Computed values

At the r2SCAN+rVV10 level, rutile-phase TiO2 containing 2 Al in place of Ti and 1 vacant O site per 8 formula units ((100) epilayer, -1% biaxial strain, most stable atomic arrangement identified, sp. gr. P1) (remark: not checked against measurements) shows an average Al bond length of 1.868 Å, a shortest Al–ligand distance of 1.776 Å, an Al-site ECoN of 5.4, a largest aluminum shift from the ideal position of 0.28 Å, an average Ti bond length of 1.922 Å and a shortest Ti–ligand distance of 1.746 Å.
At the r2SCAN+rVV10 level, the band of the torsion of SiH2 bonded to Si (mixed with the motion of the slab's own bonds; the lower in wavenumber of 2 such; one mode per cell) at the reacting site after the step Si2H6(g) → Si2H5* + H* (at the two atoms of one dimer (bare Si and bare Ge)) on clean (2 × 1) Si(001) surface (supercell cross-section 2.4 nm²) (remark: not checked against measurements; this method's intensities are noisy on Si and Ge, and weak ones by twofold or more; the product may have lower forms; less sure, as it couples to atoms that were held) shows an infrared intensity per cell for polarization perpendicular to the surface of 0.1 km/mol.
According to RPBE, the Σ85 (13 1 0)[001] symmetric tilt grain boundary in bcc Mo (remark: not checked against measurements; may depend on the cell's size) has a separation work of 4.96 J/m².
At the RPBE//rev-vdW-DF2 level, an adlayer of CHC on Si-terminated Mo5Si3(110) (1.01 nm² cell) (remark: not checked against measurements; the surface itself rearranges) shows an average formation energy per adsorbate at a coverage of 7.0 nm⁻², relative to gas-phase CH4 and H2 of 4.04 eV, an average formation energy per adsorbate at a coverage of 8.0 nm⁻², relative to gas-phase CH4 and H2 of 4.11 eV, an average formation energy per adsorbate at a coverage of 9.0 nm⁻², relative to gas-phase CH4 and H2 of 4.19 eV, an average formation energy per adsorbate at a coverage of 9.9 nm⁻², relative to gas-phase CH4 and H2 of 4.30 eV and an average formation energy per adsorbate at a coverage of 11.9 nm⁻², relative to gas-phase CH4 and H2 of 4.55 eV.
At the r2SCAN level, an In atom (bonded to 4 O; to 5 O without the defect; 2.93 Å from the defect) at an O vacancy holding one H (charge +1; as H on metal; the missing O was bonded to 2 In and 1 Ga; nearest metals Ga at 1.6 Å, In at 2.1 Å, In at 2.9 Å, In at 3.1 Å and Ga at 3.2 Å) in In-Ga-Zn oxide (amorphous, 4:2:3 metal atomic ratio) (remark: such values missed their lab check, which had only other elements; a learned potential made the glass) shows an indium-115 quadrupolar coupling C_Q of 254 MHz and an EFG asymmetry parameter η of 0.46.
At the optB88-vdW//rev-vdW-DF2 level, the reaction SiHCl3* → SiCl3* + H* on Si-terminated MnP-type RhSi(011) (axes b < a < c) (remark: the same calculation in rev-vdW-DF2 missed its lab check) shows a transition-state energy relative to the adsorbed reactant of 0.08 eV and a transition-state energy relative to the gas-phase reactant of -0.50 eV.
At the r2SCAN level, an O atom (bonded to 1 In and 2 Ga; 3.47 Å from the defect) at interstitial H (charge -1; as a hydroxyl; nearest metals Ga at 2.4 Å, Ga at 2.4 Å, In at 2.5 Å, In at 2.6 Å and Ga at 3.0 Å) in non-crystalline In-Ga oxide of metal composition In:Ga = 1:5 (remark: such values missed their lab check; a learned potential made the glass; metals trap two of the electrons, and in HSE06 such forms are almost never as stable as charge +1) shows a NQCC C_Q for ¹⁷O of 5.93 MHz and an EFG asymmetry parameter η of 0.49.
At the scalar-relativistic PBE0 level, a neutral Ni atom interacting with a neutral Se atom in vacuum (lowest electronic state found, relative to the separated-atom limit) (remark: not checked against measurements) shows an E_int at R = 2 Å of -2.951 eV.
At the r2SCAN level, Ta_Hf in monoclinic HfO2 in P21/c (overall spin moment 1 μB when the defect charge is 0, 2 μB when it is -1) (remark: such barriers missed their lab check, and real ones can be far lower) shows a ΔEb for electron capture, q = 0 (classical, from potential energy curves along the configuration coordinate) of 0.06 eV.
According to ωB97X-D3(BJ), the gas-phase transition state leading from RhCl(CO) and SiH2Cl2 to the oxidative-addition product RhH(SiHCl2)Cl(CO) (step 2 of 2 along the triplet reaction coordinate) has a Si-H internuclear distance for the bond broken in going from reactants to products of 3.53 Å, a Mayer bond order (MBO) of the Si–H bond cleaved during the reaction of 0.00, a Rh-Si internuclear distance for the bond formed in going from reactants to products of 2.28 Å, a Mayer bond order for the rhodium–silicon bond established in the course of the reaction of 0.97, a Rh-H internuclear distance for the bond formed in going from reactants to products of 1.67 Å and a Mayer bond order for the rhodium–hydrogen bond established in the course of the reaction of 0.81.
According to rev-vdW-DF2, *OH → *H + *O on Ru(0001), O precoverage 11.8 atoms/nm² (cell cross-section 1.02 nm^2) (remark: not checked against measurements) has a surface reaction energy ΔE, each adsorbate in its own cell of 0.39 eV.
According to PBE0-D3(BJ), the gas-phase reaction Se(NMe2)2 → SeH(NMe2) + MeN=CH2 has a modulus of the imaginary harmonic frequency of the transition structure of 599 cm-1, a length of the C-H bond being cleaved at the first-order saddle point of 1.332 Å, a length of the Se-N bond being cleaved at the first-order saddle point of 2.493 Å and a r‡(Se···H), forming of 1.776 Å.
At the r2SCAN level, 1/6[11-2](111) slip in BN in F-43m (glide-set plane, 2% in-plane biaxial compression) (remark: not checked against measurements) shows an unstable stacking energy, atoms relaxed only perpendicular to the fault plane of 4140 mJ/m², a fractional slip displacement at the energy maximum, relaxed only along the plane normal of 0.5, an ideal shear strength (atoms relaxed only normal to the slip plane) of 92.98 GPa and a generalized stacking fault energy (GSFE) at the end of the slip path, relaxed only normal to the fault plane of 152 mJ/m².
According to r2SCAN, an O atom (bonded to 2 In and 1 Ga; 2.91 Å from the defect) at an O vacancy holding two H (charge +2; as one H on metal and a hydroxyl; the missing O was bonded to 3 In and 1 Ga; nearest metals In at 2.1 Å, Ga at 2.1 Å, In at 2.4 Å, In at 2.6 Å and In at 3.3 Å) in non-crystalline In-Ga oxide of metal composition In:Ga = 2:1 (remark: not checked against measurements; a learned potential made the glass; without the cell's charged background, about 0.2 eV higher per unit of positive charge; with the core hole its sign may differ) has an O 1s binding energy shift in the initial-state approximation, relative to the O mean in the pristine film of -0.06 eV and an initial-state O 1s core-level binding energy shift relative to the same atom in the defect-free structure of 0.02 eV.
At the r2SCAN+rVV10//rev-vdW-DF2 level, the reaction cyclo[CH(SiH2)CHCHCHCH]* → cyclo[CH(SiH)CHCHCHCH]* + H* on Si-terminated hexagonal MoSi2(10-11) (remark: the same calculation in rev-vdW-DF2 missed its lab check) shows a transition-state energy relative to the adsorbed reactant of 0.04 eV.
According to r2SCAN+rVV10, a Ti monomer on Co(0001) (remark: this method missed its lab check on barriers) has an adatom migration barrier for hopping in the most favourable direction of 0.115 eV.
At the transition-state theory on HSE06-D3(BJ)//r2SCAN+rVV10 level, the reaction O-[C4H12NSi]* + MoCl5 → O-MoCl4* + [C4H12NSi]Cl at a full inhibitor layer of bis(dimethylamino)dimethylsilane (bound by SiMe2(NMe2)2 + H* → SiC4H12N* + C2H7N; 2.1 per nm²), less one molecule per cell, on OH-terminated amorphous SiO2 (4.1 OH nm⁻²) (lateral cell area 1.45 nm², under 10 Pa of gas) (remark: not checked against measurements; its electronic state is in doubt; one patch of a glass that a learned potential made; the reference layer relaxed to a lower form; the slab has a lower form; with estimated vibrations) shows a log10(net TOF / s⁻¹) at 250 °C, without competing reactions of -16.3, a log10(net TOF / s⁻¹) at 400 °C, without competing reactions of -12.8 and a log10(net TOF / s⁻¹) at 550 °C, without competing reactions of -10.6.
According to scalar-relativistic PBE0, a neutral Te atom interacting with a neutral La atom in vacuum (vs. Ecm, classical scattering on the repulsive part of V(r), lowest state found) (remark: not checked against measurements) has a diffusion cross-section Q⁽¹⁾ at E = 100 eV of 6.41 Å², a diffusion cross-section Q⁽¹⁾ at E = 300 eV of 3.95 Å², a diffusion cross-section Q⁽¹⁾ at E = 1000 eV of 2.16 Å² and a diffusion cross-section Q⁽¹⁾ at E = 3000 eV of 1.14 Å².
At the r2SCAN+rVV10 level, polar orthorhombic (Pca21) Hf0.5Zr0.5O2 with Sn on 6.25% of the cation sites and uncompensated vacancies on 1.56% of the O sites (stress-free, one quasi-random Hf15Zr15Sn2O63 cell, lowest unconstrained path found for polarization reversal in 32 formula units) (remark: the saddle is unconfirmed) shows a transition-state cell volume normalised by the number of cation sites of 36.05 Å³ and a calculated band gap Eg (at the transition state) of 3.6 eV.
According to transition-state theory on optB88-vdW//r2SCAN+rVV10, the reaction O-H* + Hf(NMe2)4 → O-Hf(NMe2)3* + HNMe2 (Hf(NMe2)4 = tetrakis(dimethylamido)hafnium) at a full inhibitor layer of acetic acid (bound by AcOH + OH* → C2H3O2* + H2O; 4.1 per nm²), less one molecule per cell, on amorphous TiO2 with 4.1 OH per nm² (1.46 nm² cell, gas at 10 Pa) (remark: not checked against measurements; from a constrained structure, not a true saddle; one patch of a glass that a learned potential made; with estimated vibrations) has a base-10 logarithm of the reverse rate coefficient in s⁻¹ at 250 °C of 2.7 and a decadic logarithm of the reaction probability per incident molecule at 250 °C of 0.0.
According to LC-ωPBE-D3(BJ)/SMD//B3LYP-D4, the combined attack of HF and H3O⁺ on an YCl2(H2O)-OY(OH)2(H2O) cluster representing Y2O3 with Y–O bond rupture in aqueous medium (3 additional explicit water molecules, 1 M preassociated etchant, incoming ligand binds to the metal first) (remark: this method missed its lab check; the change with temperature is unreliable; the metal has fewer neighbors than in many solids, so may react far more easily than its film; the metal may hold too few waters; ωB97M-V's barriers on metals are below measured ones; forms with a further bridge, which can be much lower, were left out) has a common logarithm of the transition-state theory (TST) rate per bond per second with 1 molar pre-associated etchant at 80 °C of 4.1.
At the r2SCAN+rVV10 level, an unsupported w-GaN(10-10) film (P6_3mc, 6 cation layers) (2×1 lateral supercell (A = 33 Å²), top and bottom surfaces each carrying 5 H2O) (remark: not checked against measurements) shows an excess energy over bulk wurtzite (space group P63mc) and isolated H2O at 0 K of -269.5 meV per cation.
According to ωB97M-V//r2SCAN+rVV10, the reaction O-H* + Ru(EtCp)(dmpd) → O-Ru(EtCp)* + Hdmpd (first ligand exchange; dmpd = 2,4-dimethylpentadienyl) on α-phase Al2O3(0001) surface after hydroxylation, with an areal density of bridging OH of 15.3 nm⁻² (periodic surface cell, 1.37 nm²) (remark: not checked against measurements; includes a rearrangement after desorption) has an energy of desorption of the gaseous product of -0.37 eV.
At the scalar-relativistic PBE0 level, a neutral Rb atom interacting with a neutral Ag atom in vacuum (lowest-energy spin-unrestricted solution found) (remark: unlike r2SCAN's) shows a net unpaired electron count at an internuclear distance of 0.45 Å of 2 and a net unpaired electron count at an internuclear distance of 0.7 Å of 0.00.